Calculated properties

With transition-state theory on optB88-vdW//r²SCAN+rVV10 (no better than guessing on published processes), we obtain for the initial uptake of tricarbonyl(trimethylenemethane)ruthenium after the inhibitor trimethoxy(propyl)silane (100 Pa; a full layer wherever it stays) on clean Ru(0001) surface versus an a-SiO2 surface with 4.1 OH groups per nm² (P_prec = 10 Pa) (remark: r2SCAN+rVV10 missed its lab check on sticking probabilities; first steps on ideal surfaces, not a film's selectivity; one patch of a glass that a learned potential made; the reference surface relaxed to a lower form; the slab has a lower form; this approach missed its lab check on selectivity; uptake on Ru(0001) may be too high) an orders of magnitude by which uptake on Ru(0001) is faster than on SiO2 at 150 °C of -3.3, an orders of magnitude by which uptake on Ru(0001) is faster than on SiO2 at 250 °C of 8.7 and an orders of magnitude by which uptake on Ru(0001) is faster than on SiO2 at 350 °C of 7.4.